IrV3O9 (C2/c), self-trapped electron / DFT (r2SCAN) (remark: no self-trapped carrier was found) / stabilisation energy of the self-trapped state: 0.00 eV
CsSm(CO₃)₂ (C2/c, no. 15), self-trapped hole (STH) / DFT (r2SCAN) / stabilisation energy of the self-trapped state: 0.92 eV / Et − Ev: 2.38 eV / lattice distortion energy: 1.46 eV
MgCuAs (P4/nmm, no. 129), self-trapped hole (STH) / DFT (r2SCAN) (remark: no self-trapped carrier was found) / stabilisation energy of the self-trapped state: 0.00 eV
YAg₂GaS₄ (P1, no. 1), small electron polaron / DFT (r2SCAN) (remark: no self-trapped carrier was found) / stabilisation energy of the self-trapped state: 0.00 eV
chalcopyrite AgGaS2 (I-42d), self-trapped hole / DFT (r2SCAN) (remark: no self-trapped carrier was found) / stabilisation energy of the self-trapped state: 0.00 eV
Bi₃GaS₆ (Cmc2₁, no. 36), small electron polaron / r²SCAN+rVV10 (remark: no self-trapped carrier was found) / stabilisation energy of the self-trapped state: 0.00 eV
zircon-type YAsO4 (I41/amd), self-trapped electron / DFT (r2SCAN) / stabilisation energy of the self-trapped state: 0.84 eV / trap level below the conduction band edge: 3.14 eV / lattice distortion energy: 2.30 eV / activation energy for hopping: 0.72 eV
RbHSO₄ (Pc, no. 7), self-trapped hole (STH) / DFT (r2SCAN) / stabilisation energy of the self-trapped state: 1.24 eV / Et − Ev: 3.13 eV / lattice distortion energy: 1.89 eV
Cd₂ZnSe₂S (Cmc2₁, no. 36), self-trapped hole (STH) / r²SCAN+rVV10 (remark: no self-trapped carrier was found) / stabilisation energy of the self-trapped state: 0.00 eV
Nb2Pd3Se8 (Pbam), self-trapped hole / DFT (r2SCAN) (remark: no self-trapped carrier was found) / stabilisation energy of the self-trapped state: 0.00 eV
Bi₁₀Mo₃O₂₄ (C2, no. 5), self-trapped hole (STH) / DFT (r2SCAN) / stabilisation energy of the self-trapped state: 0.48 eV / Et − Ev: 1.15 eV / lattice distortion energy: 0.67 eV
melilite-type Ba₂MgGe₂O₇, self-trapped hole (STH) / DFT (r2SCAN) / stabilisation energy of the self-trapped state: 0.82 eV / Et − Ev: 2.08 eV / lattice distortion energy: 1.26 eV / activation energy for hopping: 0.15 eV